Computed values

Task: estimate the r2SCAN meta-GGA result for Na3PtIn3O8 (No. 12).
Answer: magnetization M 0.00 μB/atom

Task: estimate the r2SCAN+rVV10 result for Mg4Mo2O9 (No. 15).
Answer: magnetization M 0.13 μB/atom